First-principles data

Crystal, Theory, Remark, Thermodynamic threshold (T = 0 K) [eV]
gas-phase dissociative electron attachment e⁻ + Mg(NH2)(NEt2) → Mg(NEt2)⁻ + NH2, PBE0-D3(BJ)//ωB97X-D3(BJ), not checked against measurements, 2.42